DFT results

Hg3SSeTe (P3m1)
functional: r²SCAN
second-order elastic constant C44: 11.49 GPa
VRH Poisson's ratio: 0.369
polycrystalline longitudinal sound velocity: 2.917 km s⁻¹
transverse wave speed cT in a polycrystalline solid: 1.327 km s⁻¹
Debye temperature (elastic): 143.0 K

GeC (F-43m), on the lattice of SiC
functional: PBEsol
second-order elastic constant C44: 233.5 GPa
VRH Poisson's ratio: 0.274
polycrystalline longitudinal sound velocity: 8.993 km s⁻¹
transverse wave speed cT in a polycrystalline solid: 5.016 km s⁻¹
Debye temperature (elastic): 763.2 K